Computed values

Compound & Space group & Functional & Poisson's ratio (Hill average) & Longitudinal speed of sound in a polycrystal [km/s] & Transverse speed of sound in a polycrystal [km/s] & Elastic Debye temperature [K] \\
\hline
NbZnCu$_4$ & F-43m, #216 & DFT-HSE06 & 0.333 & 5.014 & 2.511 & 353.7 \\
TiOsTe & F-43m, #216 & DFT-PBEsol & 0.338 & 4.955 & 2.454 & 306.9 \\